DFT-r2SCAN predicts that the (11-20) surface of Fe6Co [R-3] (5.2 Å film) (remark: doubtful: it includes the strain energy of another functional's geometry) has an E_surf of 2.76 J m⁻².

DFT-r2SCAN gives GeSc₂Te₄(100) [No. 119] (d_slab = 8.8 Å) an E_surf of 0.30 J m⁻².

EAM (force field) predicts that Fe₃PdNi₆(010) [No. 11] (d_slab = 8.1 Å) has an E_surf of 1.57 J m⁻².

DFT-HSE06 predicts that the (010) surface of ZrGe [Cmcm] (10.1 Å film) (remark: doubtful: it includes the strain energy of another functional's geometry) has an E_surf of 1.54 J m⁻².